Computed values

Formula, Case, Functional, Remark, Result
"tetragonal (P42/nmc) Hf0.5Zr0.5O2 with Sc on 6.25% of the cation sites, compensating vacancies on 1.56% of the O sites and uncompensated vacancies on 1.56% of the O sites", "stress-free, one quasi-random Hf15Zr15Sc2O62 cell", LDA, not checked against measurements, short lattice constant of the pseudocubic cell 5.012 Å; intermediate axis length of the pseudocubic unit cell 5.015 Å; longest pseudocubic lattice constant 5.084 Å
CH3C(C)CCH(a) → CH3CC(a) + CHC(a) on the ruthenium (0001) surface, -, r2SCAN+rVV10//rev-vdW-DF2, the same calculation in rev-vdW-DF2 missed its lab check, activation energy from the adsorbed reactant 1.25 eV